- Sn2AgNa3O6 (space group C2/m, #12): DFT-HSE06 E_f -1.51 eV per atom
- V12NiSr3O32 (space group Cm, #8): r2SCAN+U E_f -2.50 eV per atom
- ZnP (space group Pbca): DFT-r2SCAN E_f -0.25 eV per atom
- L10 ZnPd (space group P4/mmm, #123): r2SCAN+rVV10 E_f -0.60 eV per atom
- samarium vanadate (space group I4_1/a, #88): DFT-r2SCAN E_f -3.27 eV per atom
- Al3Pa (space group P6_3/mmc, #194): DFT-r2SCAN E_f -0.28 eV per atom
- In3Y5Ca (space group P6_3/mcm, #193): DFT-r2SCAN E_f -0.50 eV per atom
- Al3CdSr (space group I4mm, #107): DFT-r2SCAN E_f -0.27 eV per atom
- ikunolite (Bi4S3): r2SCAN+rVV10 E_f -0.28 eV per atom
- La8V7TcO32 (space group P1): DFT-HSE06 E_f -3.03 eV per atom
- BaPt5 (space group P6/mmm): DFT-r2SCAN E_f -0.57 eV per atom
- In2ZnAg2S5 (space group Cm, #8): DFT-HSE06 E_f -0.62 eV per atom